Calculated properties

According to PBEsol ΔSCF on r²SCAN+rVV10 geometries, a C atom (in C8H20N2OTa; bonded to 3 H and C; C-C 1.53 Å; one of 3 alike) of the adsorbed product of the step O-Ta(NtBu)(NEt2)2* + H2O → O-Ta(NtBu)(NEt2)(OH)* + HNEt2 (earlier: Ta(NtBu)(NEt2)3 binds at O-H and loses NEt2 as HNEt2) on hydroxylated monoclinic HfO2(-111) surface (2.3 terminal OH/nm², 2.3 bridging OH/nm²) (coverage 0.76 per nm²) (remark: its lab check passed, but had no case like this; the product may have lower forms) has a binding energy Eb of the carbon 1s level with respect to the vacuum level of the surface without adsorbates (calibrated to one measured line) of 289.49 eV.
According to r²SCAN ΔSCF on r²SCAN+rVV10 geometries, a C atom (in C3H9O4Si; bonded to 3 H and C) of the adsorbed product of the step O-SiHMe(OEt)* + O3 → O-SiH(OEt)(OOOMe)* (earlier: SiHMe(OEt)2 binds at O-H and loses OEt as EtOH) on (101) face of alpha-cristobalite SiO2 carrying 4.9 hydroxyls per square nanometre as single silanols (coverage 0.61 per nm²) (remark: its lab check passed, but had no case like this; the product may have lower forms) has a binding energy Eb of the carbon 1s level with respect to the vacuum level of the surface without adsorbates (calibrated to one measured line) of 290.48 eV.